DFT results

Calculations on a neutral arsenic-on-phosphorus antisite (site 1 of 3) in a sheet of Si₂AsP (36-atom simulation cell) with HSE03 (remark: doubtful) yield an electron affinity of 3.64 eV.
Calculations on a 2D sheet of HfSSe [P3m1] (layer count 1) with r2SCAN (remark: doubtful) yield an electron affinity of 4.96 eV.
Calculations on the (0001) surface of α-quartz GeO2 [P3221] (9.5 Å film) with PBE0@PBE yield an electron affinity of 3.79 eV.
With PBEsol, we obtain for the (11-20) surface of MgZnO2 [P3m1] (8.2 Å film) an electron affinity of 3.84 eV.